Simulation summary

At the BLYP level, Ir4CuNi3 (Amm2) (remark: doubtful: it includes the strain energy of another functional's geometry) shows a relative energy vs. Fmm2 ordering of -1.265 meV per atom.
According to DFT-PBEsol, orthorhombic SnCdAg2S2Se2 (Aem2, no. 39) has a relative energy vs. Fmm2 ordering of 69.67 meV per atom.
At the RPA@r²SCAN level, Cr3FeCo4 (P2/m) shows a relative energy vs. Fmm2 ordering of 6.021 meV per atom.
According to DFT-HSE06, Cs2SnBrCl3I2 (Aem2) has a relative energy vs. Fmm2 ordering of 2.428 meV per atom.
At the DFT-HSE06 level, monoclinic SnHgLi2S2Te2 (C2, no. 5) (remark: doubtful: it includes the strain energy of another functional's geometry) shows a relative energy vs. Fmm2 ordering of -12.03 meV per atom.
According to PET-MAD-S 1.6 (machine-learned potential), Ag2SnSiTe4 (C2) has a relative energy vs. Fmm2 ordering of 55.88 meV per atom.
At the DFT-PBEsol level, monoclinic HgCu2GeSe2Te2 (C2, no. 5) shows a relative energy vs. Fmm2 ordering of 0.151 meV per atom.
According to rev-vdW-DF2, monoclinic Ti2Zr2Si3GeTe4 (C2, no. 5) (remark: doubtful: it includes the strain energy of another functional's geometry) has a relative energy vs. Fmm2 ordering of -2.275 meV per atom.
At the optPBE-vdW level, Cu2ZnTiS2Se2 (Aem2) (remark: doubtful: it includes the strain energy of another functional's geometry) shows a relative energy vs. Fmm2 ordering of 60.38 meV per atom.
According to DFT-HSE06, monoclinic CdLi2GeSe2Te2 (C2, no. 5) (remark: doubtful: it includes the strain energy of another functional's geometry) has a relative energy vs. Fmm2 ordering of -10.21 meV per atom.
At the TM level, monoclinic CdAg2SiSe2Te2 (Pm, no. 6) (remark: doubtful: it includes the strain energy of another functional's geometry) shows a relative energy vs. Fmm2 ordering of -3.049 meV per atom.
At the DFT-HSE06 level, Ag2ZnSiS2Te2 (Pm) shows a relative energy vs. Fmm2 ordering of 2.986 meV per atom.
According to SOGGA, orthorhombic Zr4N4BrClI2 (Ama2, no. 40) (remark: doubtful: it includes the strain energy of another functional's geometry) has a relative energy vs. Fmm2 ordering of -3.449 meV per atom.
According to DFT-HSE06, orthorhombic TaRbCs2S2Se2 (Ccc2, no. 37) has a relative energy vs. Fmm2 ordering of -7.731 meV per atom.
At the OFR2 level, monoclinic Ag2GeSiTe4 (C2, no. 5) (remark: doubtful: it includes the strain energy of another functional's geometry) shows a relative energy vs. Fmm2 ordering of 36.84 meV per atom.
At the DFT-r2SCAN level, monoclinic InHg2AgSe2S2 (Pc, no. 7) shows a relative energy vs. Fmm2 ordering of -1.743 meV per atom.